First-principles data

With LDA, we obtain for GaIn3PSb3 [No. 6] a formation energy per atom of -0.1 eV per atom.
Calculations on Bi3S3ScTe3 [No. 6] with PET-OMat-S+D3(BJ) (machine-learned potential) yield a formation energy per atom of -0.7 eV per atom.